Computed values

Q: What does AFQMC on cohesion (with the RPA's size correction) give for cubic sodium monoxide in Fm-3m?
A: The AFQMC cohesive energy is 3.062 eV per atom and the correlation share of E_coh is 46 %.
In experiments on it, the cohesive energy is 3.03 eV per atom (heats of formation).

Q: What does the RPA on the spins' coupling (on r²SCAN+U's orbitals) give for cubic O4 Si1 V2 in Fd-3m?
A: The energy of antiparallel relative to parallel spins in the random phase approximation is -315 meV per magnetic atom.

Task: estimate the revTPSS result for CrNi4 in I4/m.
Answer: enthalpy of formation -0.01 eV per atom

Task: estimate the the RPA on a reaction (on r²SCAN's orbitals) result for α-sodium metathioantimonite.
Answer: −ΔE_RPA for O2 uptake 4.43 eV per molecule

Q: What does r2SCAN meta-GGA give for W2Mn3Si in P63/mmc?
A: The density is 12.23 g/cm3, the formation energy with respect to competing phases is 48 meV/atom, the cohesive energy E_c is 5.19 eV per atom and the total DOS at the Fermi energy is 0.45 per eV per atom.

Q: What does r²SCAN+U give for monoclinic O6 Si2 W1 in C2/c?
A: The mean atomic volume is 12.3 Å³/atom.

Task: estimate the r2SCAN meta-GGA result for a (110)-oriented surface of monoclinic Mg1 O6 Sr2 Te1 in C2/m.
Answer: ionisation energy 4.58 eV

Task: estimate the r2SCAN meta-GGA result for hexagonal hafnium ruthenium antimonide (Hf6RuSb2) in P-62m.
Answer: density 12.45 g/cm3, formation energy with respect to competing phases 15 meV/atom, cohesive energy E_c 6.05 eV per atom and total DOS at the Fermi energy 0.64 per eV per atom

Task: estimate the the RPA on a reaction (on r²SCAN's orbitals) result for stannite CuZn2GaS4.
Answer: RPA reaction energy for release of solid S 1.28 eV per S atom

Task: estimate the r2SCAN meta-GGA result for triclinic strontium gallium oxide (Sr3Ga2O6) in P-1.
Answer: B_0 63 GPa

Task: estimate the r2SCAN meta-GGA result for tetragonal Be1 Cu2 Ge1 S4 in I-4.
Answer: net magnetic moment μ 0.00 μB per atom

Task: estimate the HSE06, with r²SCAN's spin-orbit correction result for monoclinic Cd2 Mg2 Se1 Te3 in Cm (light: lamp, lifetime: 1, gap: HSE06, bands: semilocal).
Answer: calculated absorber band gap in the cell 1.85 eV

Task: estimate the r²SCAN+U result for ilmenite-type NiMnO3 in R-3.
Answer: density 5.67 g/cm3 and formation energy with respect to competing phases -43 meV/atom

Q: What does HSE06 hybrid DFT give for rhombohedral lithium magnesium chloride (Li2Mg3Cl8) in R-3m?
A: The calculated smallest direct band-gap energy E_g,dir is 6.55 eV.

Task: estimate the r2SCAN meta-GGA result for tetragonal Dy-Fe-Al compound DyFe4Al8 in I4/mmm.
Answer: mean atomic volume 14.5 Å³/atom

Q: What does PBEsol+DMFT at 600 K with a fixed double counting give for Ni2Ge in P63/mmc?
A: The magnetic-ion contribution to the states at the poorer edge of the DMFT gap (0 if there is no gap or a wide band sets it) is 0.00 %.